Calculated properties

AlGaInP3 (space group #9) by PBE+D3(BJ) => hole effective mass mh* harmonically averaged over directions 0.234 m0
diantimony tritelluride (space group #62), +3% biaxial strain in the (100) plane, other dimensions held by DFT-LDA (remark: doubtful) => hole effective mass mh* harmonically averaged over directions 0.399 m0 [experimental value: unstrained Sb2Te3 (R-3m): hole mass = 0.34 m_e (300 K)]
HfCd2O4 (space group #55) by r2SCAN meta-GGA (remark: doubtful) => hole effective mass mh* harmonically averaged over directions 1.237 m0
AlGaNP (space group #8), -1% biaxial strain in the (010) plane by DFT (PBE) (remark: doubtful: the gap is so narrow that the bands may be inverted) => hole effective mass mh* harmonically averaged over directions 0.384 m0